Mo2Zn9Al3 [No. 164], neutral Zn on the Mo site, relative to the pure elements, supercell of 42 atoms by LDA (remark: doubtful: it includes the strain energy of another functional's geometry) → formation enthalpy 2.4 eV
Ag4CuIn [No. 156], neutral Ag monovacancy (site 4 of 4), relative to the pure elements, supercell of 24 atoms by PET-OMat-S (machine-learned potential) → formation enthalpy 0.9 eV
Al3P2Sb [No. 44], neutral P monovacancy, relative to the pure elements, supercell of 54 atoms by PBEsol (remark: doubtful) → formation enthalpy 3.7 eV
Fe8Al [I4/mmm], neutral Al-on-Fe antisite (next to 2 Al and 12 Fe), 27-atom cell, Al-rich by r²SCAN → formation enthalpy -0.6 eV
trinickel silicide [No. 139], neutral Ni monovacancy (site 1 of 3), 32-atom simulation cell, Ni-rich chemical potentials by r2SCAN+rVV10 (remark: doubtful: it includes the strain energy of another functional's geometry) → formation enthalpy 1.5 eV
In3Ga3As2Sb4 [No. 8], neutral In on the Sb site (next to 4 In), relative to the pure elements, supercell of 36 atoms by LDA (remark: doubtful: it includes the strain energy of another functional's geometry) → formation enthalpy 1.2 eV
CaYNi2As2 [No. 194], neutral Y monovacancy, relative to the pure elements, supercell of 36 atoms by PET-OMat-S (machine-learned potential) → formation enthalpy 4.4 eV
Sc6Sn2O [P-3m1], neutral H interstitial, 27-atom cell, from the pure elements by SCAN (remark: doubtful: it includes the strain energy of another functional's geometry) → formation enthalpy -0.7 eV